DFT results

[mBEEF] HfS8Se2Sn4 (P3m1, no. 156): electron effective mass = 0.56 m₀
[SevenNet-0 (machine-learned potential)] Mn3NbPd12 (P4/mmm, no. 123): formation energy = -0.3 eV atom⁻¹